- Pmc2_1 ScAlN2(100) [wurtzite (11-20)] covered by R-3c Zr3O(0001): r2SCAN+rVV10 with HSE06 band edges (remark: this method failed a lab check: a barrier's change between two metals on one substrate) ΦBn 1.63 eV, ΦBp 2.57 eV
- I-42d ZnSiAs2(110)/I4_1/a SrAu2O4(110) stack: r2SCAN+rVV10 ideal work of separation 2.06 J/m2, minimum interfacial distance 1.63 Å, dipole-induced potential shift at the interface 0.51 eV